Compound  Symmetry  System  Functional  net magnetization [μ_B/atom]
NaFeF3  Cmcm, orthorhombic  ferromagnetic  GGA-PBEsol  0.80
Ir6MoSi6  P6/mmm, hexagonal  -  GGA-PBEsol  0.08
IrCo3Si4  Pm  -  GGA-PBE  0.06
Mn2CuAl  Pmmm, orthorhombic  +2.25% shear, axes [010] and [100]  r²SCAN  1.61
VTeSe  P3m1, trigonal  cell parameters taken from NiTeSe  PBE+D3(BJ)  0.43
Pb2TiFeO6  P4/mmm, tetragonal  -  r²SCAN+rVV10  0.39
CaCu5-type YNi5  -  -  GGA-PBE  0.21
BaEu3O4  Pm-3m, cubic  -  HSE  2.62